Computed values

We ran r2SCAN meta-GGA on InAlO3 [P63/mmc] and found that its enthalpy of formation is -2.52 eV/atom. We ran DFT (PBEsol) on Ho2ScHfB8 [P6/mmm] and found that its enthalpy of formation is -0.83 eV/atom. When NaAg7MnGa7O8S8 [P1] is calculated with r2SCAN meta-GGA, the enthalpy of formation is -1.09 eV/atom. We ran r2SCANh on Cu15AuB16S32 [P-4] and found that its enthalpy of formation is -0.46 eV/atom. We ran r2SCAN+rVV10 on LaSiTe3 [P21/c] and found that its enthalpy of formation is -1.02 eV/atom. Experimentally, InS (Pnnm) has a formation enthalpy of -138.1 kJ/mol (298.15 K). When InS [Pbca] is calculated with r2SCAN meta-GGA, the enthalpy of formation is -0.70 eV/atom. We ran HSEsol on CuP15 [P21/c] and found that its enthalpy of formation is -0.04 eV/atom. When MgZnTe2 [P-4m2] is calculated with HSEsol, the enthalpy of formation is -0.78 eV/atom. We ran r2SCAN meta-GGA on Cu3AuSn [P213] and found that its enthalpy of formation is 0.12 eV/atom. We ran r2SCAN meta-GGA on In2AlN3 [Imm2] and found that its enthalpy of formation is -0.56 eV/atom. When Ta3C2 [P63/mmc] is calculated with r2SCAN meta-GGA, the enthalpy of formation is -0.65 eV/atom. When CaGeF6 [R-3] is calculated with r2SCAN meta-GGA, the enthalpy of formation is -3.30 eV/atom. In experiments on LuN (Fm-3m), the formation enthalpy is -72.2 kcal/mol (NaCl type). We ran r2SCAN+rVV10 on LuN [Fm-3m] and found that its enthalpy of formation is -2.16 eV/atom. When BiAl3Te6 [C2/m] is calculated with r2SCAN+rVV10, the enthalpy of formation is -0.41 eV/atom. When Mg15SnAs8N24 [P1] is calculated with r2SCANh, the enthalpy of formation is -0.56 eV/atom. We ran r2SCAN+rVV10 on LiWIn26P26 [F-43m] and found that its enthalpy of formation is -0.19 eV/atom. When Hf3B2Te [P-3m1] is calculated with r2SCAN meta-GGA, the enthalpy of formation is -0.72 eV/atom. When BaSrHfGeO6 [F-43m] is calculated with r2SCAN meta-GGA, the enthalpy of formation is -3.05 eV/atom. In the lab, AgF (Fm-3m) shows a formation enthalpy of -202.9 kJ/mol (298 K). When AgF [P63/mmc] is calculated with r2SCAN meta-GGA, the enthalpy of formation is -1.17 eV/atom. We ran r2SCAN meta-GGA on Y2AlIrMo2O12 [P21] and found that its enthalpy of formation is -2.62 eV/atom. We ran r2SCAN meta-GGA on Ti2MnFe [Fm-3m] and found that its enthalpy of formation is -0.15 eV/atom. When NaFe10Co12Bi2 [P4/mmm] is calculated with r2SCAN meta-GGA, the enthalpy of formation is -0.13 eV/atom. We ran r2SCAN meta-GGA on Pd7BiAs2 [I4/mmm] and found that its enthalpy of formation is -0.34 eV/atom. We ran r2SCAN+rVV10 on IrSnAs [Pmn21] and found that its enthalpy of formation is -0.36 eV/atom.